ωB97M-V/SMD//B3LYP-D4 run on second TS in the H3O⁺-mediated acidic hydrolysis of the In-P linkage of In(OH)2(H2O)-PH2, an InP cluster, in water, no further explicit waters, etchant at 1 mol/L, hydrolysis; at this point: In-P breaks finished: Wiberg bond index (WBI) for the In-P bond to the departing group = 0.10, intrinsic atomic orbital partial charge on the central indium atom = 1.69 e, intrinsic atomic orbital (IAO) charge of the departing phosphorus = 0.07 e